Calculated properties

Compound; Symmetry; Method; Result
Zr3Zn3Ga2; Cmcm; r2SCAN; "nearest neighbours (Zn–Ga) 2.46 Å; nearest neighbours (Zr–Zn) 2.81 Å"
monoclinic SnInBr2F; P2_1/m; r²SCAN+rVV10; "nearest neighbours (Sn–F) 2.06 Å; nearest neighbours (In–F) 2.71 Å; nearest neighbours (Sn–Br) 2.90 Å"
monoclinic C10H5F5Fe; P2_1/m; r²SCAN+rVV10; "nearest neighbours (C–H) 1.08 Å; nearest neighbours (C–F) 1.33 Å; nearest neighbours (Fe–C) 1.99 Å"
hexagonal Al3RuLa2; P6_3/mmc; r2SCAN; "nearest neighbours (Al–Al) 2.68 Å; nearest neighbours (Ru–Al) 2.72 Å; nearest neighbours (La–Al) 3.20 Å"
hexagonal ZnAuV4C2; P-6m2; r2SCAN; "nearest neighbours (V–C) 2.00 Å; nearest neighbours (V–Zn) 2.74 Å; nearest neighbours (V–Au) 2.82 Å"
orthorhombic Mn3CP; Cmcm; r2SCAN; "nearest neighbours (Mn–C) 1.92 Å; nearest neighbours (Mn–P) 2.33 Å"
monoclinic TlAsF4; C2; r2SCAN; "nearest neighbours (As–F) 1.76 Å; nearest neighbours (Tl–F) 2.77 Å"
hexagonal NiNbP2; P6_3/mmc; r2SCAN; "nearest neighbours (Ni–P) 2.30 Å; nearest neighbours (Nb–P) 2.54 Å"
tetragonal Rh2RuTi3; P4/mmm; r2SCAN; "nearest neighbours (Ti–Rh) 2.66 Å; nearest neighbours (Ti–Ru) 2.66 Å"
tetragonal Zn2Au2Ca; I4/mmm; r2SCAN; "nearest neighbours (Au–Zn) 2.62 Å; nearest neighbours (Ca–Au) 3.18 Å"
Sr4MgIn2; R-3m; r2SCAN; "nearest neighbours (Sr–In) 3.45 Å; nearest neighbours (Sr–Mg) 3.55 Å"
monoclinic RuCaCl6; C2/m; r²SCAN+rVV10; "nearest neighbours (Ru–Cl) 2.33 Å; nearest neighbours (Ca–Cl) 2.74 Å"
Fe2Pt3Ag; P4/mmm; r2SCAN; "nearest neighbours (Fe–Pt) 2.63 Å; nearest neighbours (Ag–Ag) 2.78 Å"
Y2Ir2Si; C2/c; r2SCAN; "nearest neighbours (Ir–Si) 2.44 Å; nearest neighbours (Y–Ir) 2.94 Å"
monoclinic BiPoO4; Cc; r2SCAN; "nearest neighbours (Po–O) 2.03 Å; nearest neighbours (Bi–O) 2.19 Å"
orthorhombic Bi2CdBaCs2; Pmc2_1; r²SCAN+rVV10; "nearest neighbours (Cd–Bi) 3.09 Å; nearest neighbours (Ba–Bi) 3.55 Å; nearest neighbours (Cs–Bi) 3.65 Å"